* GaTaO4 (Cmmm): TASK average electron effective mass 0.71 m_e
* monoclinic BaSrO₄ (C2/m), P = 12 GPa: LDA average electron effective mass 0.51 m_e
* InAl5AsSb5 (P3m1): r2SCAN average electron effective mass 0.11 m_e
* monoclinic calcium pyroniobate (C2/m), biaxially strained by -2% in the (001) plane: PBEsol (remark: doubtful) average electron effective mass 2.91 m_e
* orthorhombic Rb₂MnBr₄ (Fmmm), [001] axis strained uniaxially by +1%: PBEsol (remark: doubtful) average electron effective mass 4.69 m_e
* orthorhombic Rb₄F₃Br (Pmmm): r2SCAN average electron effective mass 0.47 m_e
* tetragonal CsAgCdTe₂ (I-4m2): PBEsol average electron effective mass 0.14 m_e
* trigonal Al₃Cu₃SeS₅ (P31m): PBEsol average electron effective mass 0.29 m_e
* GdCuSTe (R-3m): r2SCAN average electron effective mass 0.46 m_e
* orthorhombic Mg₂AlSbN₄ (Pmn2₁), [001] axis strained uniaxially by -0.75%: r2SCAN average electron effective mass 0.25 m_e
* trigonal MgZn₃SeTe₃ (P3m1): PBEsol+D3(BJ) average electron effective mass 0.11 m_e
* orthorhombic nitrogen (Immm), P = 3 GPa: HSE06+D3 average electron effective mass 1.46 m_e
* Zn3HgSe4 (Pmm2): HSE06 average electron effective mass 0.11 m_e
* orthorhombic YMoN₃ (Ama2): HSE06 (remark: doubtful) average electron effective mass 0.69 m_e
* monoclinic C₇H₅IO₂ (P2₁): rVV10 average electron effective mass 4.20 m_e
* tetragonal vanadyl phosphate (P4/nmm): rev-vdW-DF2 average electron effective mass 1.96 m_e